{"compound": "PtPb2LiO6", "space_group": "P2_1/c", "method": "r²SCAN", "heat of formation [eV per atom]": -1.11}
{"compound": "IrRhCuS4", "space_group": "Imma", "method": "r²SCAN", "second-order elastic constant C44 [GPa]": 46.6, "second-order elastic constant C55 [GPa]": 43.8, "second-order elastic constant C66 [GPa]": 49.2}
{"compound": "Zr2BaN3", "space_group": "Immm", "method": "r²SCAN", "heat of formation [eV per atom]": -1.63}
{"compound": "hexagonal Ge2Sb2Te5", "method": "r2SCAN+rVV10 shifted to the HSE06 gap", "ordinary refractive index at 589 nm": 5.03, "refractive index along the c axis at 589 nm": 5.11, "measured": "Ge2Sb2Te5 (hexagonal, P-3m1): refractive index 3.9 (film, at 650 nm)"}
{"compound": "Co6MgGe6", "space_group": "Immm", "method": "r²SCAN", "heat of formation [eV per atom]": -0.08}
{"compound": "C11H11BrO2S", "space_group": "P-1", "method": "r2SCAN+rVV10 shifted to the HSE06 gap", "n(0)": 1.77, "optical dielectric constant": 3.13, "index of refraction at 589 nm": 1.81, "double refraction at long wavelengths": 0.365, "double refraction for 589 nm light": 0.414, "Abbe no.": 26}
{"compound": "CaPuP2O8", "space_group": "C2/m", "method": "r2SCAN+U", "magnetization [T]": 0.29}
{"compound": "Ti4AuZn5", "space_group": "C2/m", "method": "r²SCAN", "density of states at the Fermi level with spin-orbit coupling [per eV per atom]": 0.59}
{"compound": "Rh3Ca2Ge", "space_group": "R-3m", "method": "r²SCAN", "highest Ge NQR frequency [MHz]": 6.66}
{"compound": "BaScF5", "space_group": "C2/c", "method": "r²SCAN", "mass density [g cm⁻³]": 4.83}
{"compound": "VO(SeO3)·H2O", "space_group": "P-1", "method": "r2SCAN+U+rVV10", "mean net atomic charge of V from Bader analysis [e]": 2.15, "mean net atomic charge of H from Bader analysis [e]": 0.64, "mean net atomic charge of Se from Bader analysis [e]": 2.13, "mean net atomic charge of O from Bader analysis [e]": -1.11}
{"compound": "WYN3", "space_group": "Ama2", "method": "r2SCAN shifted to the HSE06 gap", "calculated offset of the absorption onset above the band gap [eV]": 0.31, "E_onset (direct absorption, α = 10/μm) [eV]": 3.46, "absorption coefficient at 589 nm from direct transitions [per μm]": 0.00, "ideal PCE at 0.5 μm absorber thickness (direct transitions only) [%]": 6.1}
{"compound": "Fe11Co5", "space_group": "P4/mmm", "method": "r²SCAN", "unscreened plasma frequency [eV]": 6.14, "root mean square (RMS) electron velocity on the Fermi surface [×10⁵ m/s]": 6.55, "ρλ [×10⁻¹⁶ Ω m²]": 10.8, "minimum plasma frequency [eV]": 6.07, "largest principal plasma frequency [eV]": 6.27, "resistivity–mean free path product along the best axis [×10⁻¹⁶ Ω m²]": 10.1}
{"compound": "ZrIn2", "space_group": "I41/amd", "method": "r²SCAN", "bare conduction-electron plasma energy Ep [eV]": 3.53, "minimum unscreened plasma energy over polarizations [eV]": 3.22, "ħω of the lowest plasmon [eV]": 13.45, "total solar absorptance of an opaque surface [%]": 44, "visible light transmittance of a 10 nm film [%]": 18, "hyperbolic window width [eV]": 0.00}
{"compound": "Pd3Sr2Sb2", "space_group": "P2_1/c", "method": "r2SCAN+rVV10", "calculated band gap [eV]": 0.00}
{"compound": "Sn6NiDy2", "space_group": "Cmmm", "system": "119Sn Mössbauer parameters", "method": "r²SCAN", "average isomer shift relative to CaSnO3 or SnO2 [mm/s]": 2.06}